Computed values

crystal; case; theory; remark; result
Mg at the (11-22)[1-100] symmetric tilt grain boundary in hcp Ru; one solute atom per 0.95 nm²; RPBE; only its sign in r2SCAN was checked against measurements; Rice-Wang ΔW_sep per solute, most favorable free-surface site on either side of the fracture (< 0 embrittling) -1.44 eV
Cu solute in the Σ19 (331)/[1-10] symmetrical tilt grain boundary of fcc Al; one impurity atom per 0.87 nm²; RPBE; only its sign in r2SCAN was checked against measurements; Rice-Wang ΔW_sep per solute, most favorable free-surface site on either side of the fracture (< 0 embrittling) 0.12 eV
C substituting for N at the Σ5 (210)[001] symmetric tilt grain boundary in rock-salt TiN; one solute atom per 0.80 nm²; DFT (PBEsol); not checked against measurements; Rice-Wang ΔW_sep per solute, most favorable free-surface site on either side of the fracture (< 0 embrittling) -0.08 eV
Sn segregated to the coincidence interface between Mo(110) and Ti(0001); one solute per 1.05 nm² of interface, lattice-matched at 15:14 surface cells with a 0.4° twist, mismatch strain of 1.4% and -0.6% taken up by Ti; DFT (PBEsol); "the same calculation in r2SCAN missed its lab check; an idealized interface, with no sites tried inside the Ti; the partner has distorted; a lower, rearranged form isn't counted"; Rice-Wang ΔW_sep per solute, solute retained on the cleaved Mo surface (< 0 embrittling) -1.73 eV
Ru replacing W at the coincidence heterointerface of the tetragonal polymorph of WSi2, (110) face, and the Ta-terminated (0001) face of WC-prototype TaN; area per solute 0.71 nm², supercell with 4:9 surface cells, rotation angle 0.2°, in-plane strains in TaN of 3.1% and 2.3%; DFT (PBEsol); "the same calculation in r2SCAN missed its lab check; an idealized interface, with no sites tried inside the TaN; the conductor would break within itself first"; Rice-Wang change in work of separation per solute atom, solute on the WSi2 fracture surface (negative if embrittling) -0.53 eV
Sn solute at the Σ7(321)[-111] STGB of fcc Ir; one impurity atom per 0.83 nm²; RPBE; only its sign in r2SCAN was checked against measurements; free-surface minus interface segregation energy per solute atom (Rice-Wang, negative = embrittling), with the solute at its as-cleaved surface site -1.56 eV
Si substituting for Al at the metastable form of the coincidence interface of Al-terminated θ-CuAl2(001) with N-terminated WC-type TaN(0001); one solute atom per 1.08 nm², matched at 3:15 surface cells, rotated by 15°, TaN strained by 0.1% and -3.7%; DFT (r2SCAN); "this method missed its lab check; an idealized interface, with no sites tried inside the TaN; the clean interface may be only metastable; a lower structure may exist; the fracture surfaces are metastable; a lower, rearranged form isn't counted; the conductor would break within itself first"; "Rice-Wang change in work of separation per solute atom, solute on the CuAl2 fracture surface (negative if embrittling) -0.05 eV; ΔW_sep/A, solute on the CuAl2 fracture surface -0.01 J/m^2"
W substituting for Al at the Σ7 (321)[-111] symmetric tilt grain boundary in CsCl-type RuAl; one solute atom per 1.00 nm²; DFT (PBEsol); not checked against measurements; Rice-Wang ΔW_sep per solute, most favorable free-surface site on either side of the fracture (< 0 embrittling) -0.19 eV
O segregant at the N-terminated Ir(111)/TiN(111) coincidence interface; area per solute 1.02 nm², supercell with 16:13 surface cells, rotation angle 13.9°, in-plane strains in TiN of 0.8% and 0.8%; DFT (PBEsol); "the same calculation in r2SCAN missed its lab check; an idealized interface, with no sites tried inside the TiN"; Rice-Wang change in work of separation per solute atom, solute on the TiN fracture surface (negative if embrittling) 0.41 eV
Mn segregated to the coincidence interface between Rh(111) and Ti(0001); one solute per 1.00 nm² of interface, lattice-matched at 16:13 surface cells with a 13.9° twist, mismatch strain of 1.6% and 1.6% taken up by Ti; DFT (PBEsol); "the same calculation in r2SCAN missed its lab check; an idealized interface, with no sites tried inside the Ti; the conductor would break within itself first"; Rice-Wang ΔW_sep per solute, solute retained on the cleaved Rh surface (< 0 embrittling) -0.05 eV
Ru substituting for Sc at the coincidence interface of Al3Sc(111) with Ru(0001); one solute atom per 0.87 nm², matched at 3:13 surface cells, rotated by 16.1°, Ru strained by 2.7% and 2.7%; DFT (r2SCAN); "this method missed its lab check; an idealized interface, with no sites tried inside the Ru; the conductor would break within itself first"; "Rice-Wang change in work of separation per solute atom, solute on the Al3Sc fracture surface (negative if embrittling) 0.11 eV; ΔW_sep/A, solute on the Al3Sc fracture surface 0.02 J/m^2"
O at the Σ17 (530)[001] symmetric tilt boundary in bcc W; one impurity atom per 0.88 nm²; DFT (PBEsol); only its sign in r2SCAN was checked against measurements; free-surface minus interface segregation energy per solute atom (Rice-Wang, negative = embrittling), with the solute at its as-cleaved surface site -2.23 eV